{"compound": "freestanding Hf0.5Zr0.5O2 membrane with (100) faces and 8 cation layers, derived from the tetragonal P42/nmc polymorph", "system": "hkl in the 3.6 × 3.6 × 5.2 Å setting, alternating-plane Hf/Zr ordering, each face carrying 1 × (3 O → 2 N) in a 37 Å² surface cell", "method": "r2SCAN+rVV10", "remark": "not checked against measurements; it may have no barrier to the lower form; only metastable", "mean bond length of O bound to 2 cations (at the face with the higher vacuum level) [Å]": 2.03, "mean Bader charge of O bound to 2 cations (at the face with the higher vacuum level) [e]": -1.34, "mean bond length of O bound to 3 cations (at the face with the higher vacuum level) [Å]": 2.12, "mean Bader charge of O bound to 3 cations (at the face with the higher vacuum level) [e]": -1.33}